{"compound": "SnSi3CGe3", "space_group": "Amm2", "system": "(010) surface, 20.6 Å film", "method": "DFT-LDA", "workfunction [eV]": 4.8}
{"compound": "ilmenite NiTiO3", "system": "Sn_Ni, 12.5% Sn doping", "method": "r²SCAN+rVV10", "remark": "not the ground state", "theoretical largest E_g near the Fermi energy [eV]": 1.892, "theoretical occupied-unoccupied gap [eV]": 0.000}